DFT results

[hybrid DFT (HSE06)] GaIn2Au3O6 (C2/m, No. 12): computed E_gap = 1.0 eV
[hybrid DFT (HSE06)] GaNiFeMn (F-43m, No. 216), at p = 5 GPa: computed E_gap = 0.0 eV
[DFT (PBEsol)] Al2GaTi (I4/mmm, No. 139): computed E_gap = 0.0 eV
[HISS] TiGaSi (Cmcm), +1.2% biaxial strain in the (001) plane: computed E_gap = 0.0 eV
[hybrid DFT (HSE06)] B8 magnesium telluride, under biaxial strain of -1.5% in the (11-20) plane: computed E_gap = 1.4 eV; vs lab value: unstrained MgTe (phase not stated): band gap = 3.5 eV (approximate)
[hybrid DFT (HSE06)] TiAuIn2 (P4/mmm): computed E_gap = 0.0 eV
[HSE12+SOC] Cu2LaBaGe2 (P-3m1, No. 164): computed E_gap = 0.0 eV
[revTPSS] Al3BSb4 (Amm2, No. 38): computed E_gap = 0.0 eV
[LC-ωPBE] CdSrCs2Cl6 (Fm-3m, No. 225): computed E_gap = 11.1 eV
[DFT-LDA] CdHgZn2S4 (R3m): computed E_gap = 0.5 eV
[SOGGA11] Zr3S4Se2 (P3m1, No. 156): computed E_gap = 0.7 eV
[hybrid DFT (HSE06)] brownmillerite Sr2In2O5 (Ima2), +2% uniaxial strain along [001]: computed E_gap = 2.4 eV
[optB86b-vdW] RuTi2B2 (P4/mbm, No. 127): computed E_gap = 0.0 eV
[hybrid DFT (HSE06)] TiTaGe2Si2 (C2, No. 5), same cell size and shape as ZrTiGe2Si2: computed E_gap = 0.0 eV
[hybrid DFT (HSE06)] K2SeS (P63mc, No. 186): computed E_gap = 2.3 eV
[hybrid DFT (HSE06)] LiIrSe2 (P-3m1): computed E_gap = 1.7 eV